Computed values

lanthanum-doped zinc blende Ga0.75Sc0.25N, 12.5 at.% on the cation sublattice, stress-free, Ga30Sc12La6N48 SQS supercell, one configuration / HSE06 on r2SCAN+rVV10 geometries (remark: this method missed its lab check) / computed energy band gap (counting any defect levels) 2.83 eV
an O vacancy holding one H in amorphous Ga-Zn oxide (Ga:Zn = 1:1), charge -1, with H bonded to Ga at 1.56 Å, and 2.78 Å from the nearest O / r2SCAN (remark: a learned potential made the glass; this method's wavenumbers just missed their lab check) / highest H vibrational frequency in the harmonic approximation 1873 cm⁻¹ / H Bader charge -0.42 e
Y-doped wurtzite AlN with Y on 33.3% of cation sites, (0001) layer biaxially strained by -3%, one quasi-random Al32Y16N48 structure, one polar domain / PBEsol (remark: the same calculation in r2SCAN+rVV10 missed its lab check) / d33,f (clamped film, out-of-plane) 5.36 pm/V
bare Mo(110), reaction MoO2Cl2 → MoO2Cl* + Cl* at a full inhibitor layer of N,N-dimethylaniline (bound by PhNMe2 → C8H10N* + ½ H2; 2.0 per nm²), 1.54 nm² cell / optB88-vdW//r2SCAN+rVV10 (remark: not checked against measurements; a higher saddle may lie on the way; from a constrained structure, not a true saddle) / apparent activation energy relative to the separated reactants -1.61 eV / transition-state energy relative to the adsorbed state 1.14 eV
gas-phase electron-impact dissociative ionization e + SiOF(OH) → SiOF⁺ + OH + 2e / PBE0-D3(BJ)//ωB97X-D3(BJ) (remark: not checked against measurements) / thermochemical threshold at 0 K 15.37 eV
alpha-quartz SiO2 [P3_221, no. 154], (C_O–Ge_Si) defect complex, charge -1, spin 1/2, about C1 symmetry, nucleus: Si with 3 O at 1.63 to 1.65 Å and 1 C at 1.76 Å, 1.76 Å from the atom with the most spin / r2SCAN on HSE06 geometries (remark: the isotropic part lacks core polarization) / ²⁹Si a_iso 46.1 MHz / anisotropic part b of the silicon-29 hyperfine interaction (where A∥ = a + 2b) -3.09 MHz
freestanding ZrO2 membrane with (010) faces and 4 cation layers, derived from the polar oIII polymorph (Pca2_1), polarization along c, H2O adsorbed on both sides, 2 per side per 27 Å² surface cell / HSE06 on r2SCAN+rVV10 geometries (remark: not checked against measurements; it may have no barrier to the lower form; sensitive to the arrangement of H; only metastable; the k-mesh can miss a band edge) / ionisation energy (mean of both faces) 8.14 eV / mean electron affinity of the two faces 2.39 eV / computed energy band gap (counting any surface states) 5.75 eV
Al(CH3CH(CH2)CH3)3Br adsorbed on Al-terminated Al3Ti(110) / rev-vdW-DF2 (remark: this method missed its lab check) / formation energy (reference phases: Al(s), HBr(g), CH4(g), H2(g)) 5.16 eV
Zr [P6_3/mmc, no. 194], vacancy-assisted Cu migration, substituting for Zr, as a complex with a vacant Zr site / optB86b-vdW on r2SCAN geometries (remark: the same calculation in r2SCAN missed its lab check on differences between solutes) / E_a for diffusion, equilibrium c_v 2.91 eV / E_a for diffusion at constant c_v 0.75 eV
gaseous (CH3)3CCO2 / ωB97M-V//ωB97X-D3(BJ) (remark: not checked against measurements) / adiabatic electron affinity (EA_a) 3.34 eV
a shorted capacitor of wurtzite Al0.67Sc0.33N (0001) between Pt(111) electrodes, 8 cation planes thick, ordered alloy with zigzag chains of the rarer cation, fcc Pt strained to fit the film, abrupt single-domain model, with 2/3 N added for each outermost cation at its top interface, polarized away from the top interface / LDA on r2SCAN+rVV10 geometries (remark: not checked against measurements; an electrode reconstructed; includes any change in the interface's reconstruction) / uncorrected N incorporation energy at the stoichiometric interface, referenced to N2 at 0 K 0.73 eV per N added
low-density amorphous InGaZnO4 (5.53 g/cm³), O atom (bonded to 1 In and 3 Zn; 3.88 Å from the defect) at an O vacancy holding one H (charge -1; as H on metal; the missing O was bonded to 1 Ga and 3 Zn; nearest metals Zn at 2.0 Å, Ga at 2.2 Å, Zn at 2.5 Å, Zn at 2.5 Å and Zn at 2.7 Å) / LAK on r2SCAN geometries (remark: such values missed their lab check; a learned potential made the glass; it may ionize in a larger cell; metals trap two of the electrons, and in HSE06 such forms are almost never as stable as charge +1) / ¹⁷O quadrupolar coupling constant C_Q -2.60 MHz